DFT results

According to BLYP, Te_Nb⁰ in NbWTe4 (P-6m2) (24-atom supercell) has an electronic DOS in a window of about ±0.4 eV centered on the Fermi energy of 0.406 states/eV per atom.
According to PBEsol, Ni_Co⁰ in Co3NiFe8 (Pm-3m) (24-atom supercell) has an electronic DOS in a window of about ±0.4 eV centered on the Fermi energy of 0.915 states/eV per atom, a spin polarization near EF of -55.08 %, a total magnetic moment per cell of 53.09 μB and a largest local spin magnetic moment μ_spin of 2.687 μB.
At the r2SCAN+D3(BJ) level, V_Ir⁰ in LaIrSi3 (I4mm) (45-atom supercell) shows an electronic DOS in a window of about ±0.4 eV centered on the Fermi energy of 0.305 states/eV per atom.
According to rVV10, Hf4TaS6Te4 (P-3m1) has an electronic DOS in a window of about ±0.4 eV centered on the Fermi energy of 0.353 states/eV per atom.
At the PBEsol level, Ti2PbC MAX phase shows an electronic DOS in a window of about ±0.4 eV centered on the Fermi energy of 0.536 states/eV per atom.
According to PBE, Ni_As⁰ in NiAsSe (P2_13) (24-atom supercell) has an electronic DOS in a window of about ±0.4 eV centered on the Fermi energy of 0.594 states/eV per atom and a spin polarization near EF of -1.92 %.
According to PBEsol, Ti3Co2NiGeSi2 (Pm) has an electronic DOS in a window of about ±0.4 eV centered on the Fermi energy of 0.760 states/eV per atom and a mixing enthalpy with respect to P-6 Ti3Co3GeSi2 and P-6 Ti3Ni3GeSi2 of 4.135 meV atom⁻¹.
According to LAK, As_Ge (site 2 of 5) in Sn3Si2Ge5 (R3m) (20% As doping) (remark: doubtful) has an electronic DOS in a window of about ±0.4 eV centered on the Fermi energy of 0.152 states/eV per atom.
At the r2SCAN level, Nb2Ti2CN3 (I4/mmm) shows an electronic DOS in a window of about ±0.4 eV centered on the Fermi energy of 0.400 states/eV per atom and a mixing enthalpy with respect to P4/mmm NbTiN2 and P4/mmm NbTiC2 of -14.01 meV atom⁻¹.
At the LDA level, MoSi4C5 (P3m1) (remark: doubtful: the average over energy may be far from the value at the Fermi level itself, and can even change the other way) shows an electronic DOS in a window of about ±0.4 eV centered on the Fermi energy of 0.235 states/eV per atom.
At the PBEsol level, P_S (next to 3 W) in WVS2Se2 (P3m1) (1/8 substitution) shows an electronic DOS in a window of about ±0.4 eV centered on the Fermi energy of 0.399 states/eV per atom, a spin polarization near EF of -13.14 %, a total magnetic moment per cell of 2.878 μB and a largest local spin magnetic moment μ_spin of 0.871 μB.
At the PBE+D3(BJ) level, W2Mo2STe7 (Pm) shows an electronic DOS in a window of about ±0.4 eV centered on the Fermi energy of 0.346 states/eV per atom.
According to PBEsol, V_C⁰ in rock-salt TiC (32-atom supercell) has an electronic DOS in a window of about ±0.4 eV centered on the Fermi energy of 0.228 states/eV per atom.
At the PBEsol level, V_N⁰ in WMoN2 (P6_3/mmc) (32-atom supercell) shows an electronic DOS in a window of about ±0.4 eV centered on the Fermi energy of 0.387 states/eV per atom.
At the PBE+D3 level, P_C in Si2CGe (P6_3mc) (1/8 substitution) shows an electronic DOS in a window of about ±0.4 eV centered on the Fermi energy of 0.185 states/eV per atom.
At the PBE level, Nb8CN7 (P-3m1) shows an electronic DOS in a window of about ±0.4 eV centered on the Fermi energy of 0.276 states/eV per atom.
According to LDA, TiWN2 (Imm2) has an electronic DOS in a window of about ±0.4 eV centered on the Fermi energy of 0.098 states/eV per atom.
According to PBE, V_Hf⁰ in HfZrTiN3 (P3m1) (24-atom supercell) has an electronic DOS in a window of about ±0.4 eV centered on the Fermi energy of 0.318 states/eV per atom.
According to r2SCAN, WMo (Cmme) (-1.6% biaxial epitaxial strain on (001), i.e. {110} referred to the cubic parent cell) (remark: doubtful) has an electronic DOS in a window of about ±0.4 eV centered on the Fermi energy of 0.469 states/eV per atom.
At the PBEsol level, Ge_Se⁰ (next to 3 Ge and 3 Se) in GeSb2Se4 (R-3m) (28-atom supercell) shows an electronic DOS in a window of about ±0.4 eV centered on the Fermi energy of 0.374 states/eV per atom.
According to LDA, a neutral As vacancy in Mo5As4 (I4/m) (27-atom cell) has an electronic DOS in a window of about ±0.4 eV centered on the Fermi energy of 0.591 states/eV per atom.
At the r2SCAN level, V_W⁰ in NbWS3Se (P3m1) (24-atom supercell) shows an electronic DOS in a window of about ±0.4 eV centered on the Fermi energy of 0.607 states/eV per atom.
At the r2SCAN level, V_Ru⁰ in MgRuSn4 (I4/mcm) (24-atom supercell) shows an electronic DOS in a window of about ±0.4 eV centered on the Fermi energy of 0.318 states/eV per atom.
At the LDA level, a neutral Ta interstitial in TaSi5Ge6 (P-4m2) (24-atom cell) shows an electronic DOS in a window of about ±0.4 eV centered on the Fermi energy of 0.376 states/eV per atom.
According to LAK, Ta2W2Se7Te (P1) has an electronic DOS in a window of about ±0.4 eV centered on the Fermi energy of 0.423 states/eV per atom.
According to PW91, Te_P in TaP (P-6m2) (25% Te doping, -1.2% biaxial strain in the (0001) plane) has an electronic DOS in a window of about ±0.4 eV centered on the Fermi energy of 0.338 states/eV per atom.
According to r2SCAN, Pd_Ni (next to 4 Co, 4 Fe and 4 Ni) in Fe2Co3Ni3 (P-4m2) (16.7% Pd doping) has an electronic DOS in a window of about ±0.4 eV centered on the Fermi energy of 0.631 states/eV per atom, a spin polarization near EF of -60.25 %, a total magnetic moment per cell of 25.44 μB and a largest local spin magnetic moment μ_spin of 3.044 μB.
According to optB88-vdW, Fe_Cu (next to 2 Ag, 6 Cu and 4 Sn) in AgCu2Sn (P2_1/m) (25% Fe doping) has an electronic DOS in a window of about ±0.4 eV centered on the Fermi energy of 0.555 states/eV per atom, a spin polarization near EF of -43.14 %, a total magnetic moment per cell of 2.101 μB and a largest local spin magnetic moment μ_spin of 2.025 μB.
According to r2SCAN, bcc Mo has an electronic DOS in a window of about ±0.4 eV centered on the Fermi energy of 0.594 states/eV per atom, a modulus of rigidity (Hill average) of 123.2 GPa, an E_Hill of 321.0 GPa, an elastic stiffness coefficient c11 of 487.3 GPa, an elastic stiffness coefficient c12 of 164.1 GPa and an elastic stiffness coefficient c44 of 102.6 GPa. In the lab, it shows a shear modulus of 120 GPa (polycrystal, arc-cast), a Young's modulus of 324 GPa (bcc, 298 K), a C11 of 441 GPa (bcc, single crystal, 300 K, adiabatic), a C12 of 172 GPa (single crystal, 293 K) and a C44 of 108 GPa (single crystal).
According to PBEsol, Si_C in Zr2CN (R-3m) (1/8 substitution) has an electronic DOS in a window of about ±0.4 eV centered on the Fermi energy of 0.289 states/eV per atom.
At the WC level, β-AgMgSb (P4/nmm) shows an electronic DOS in a window of about ±0.4 eV centered on the Fermi energy of 0.311 states/eV per atom.
According to LDA, CaCuP (P6_3/mmc) (remark: doubtful) has an electronic DOS in a window of about ±0.4 eV centered on the Fermi energy of 0.135 states/eV per atom.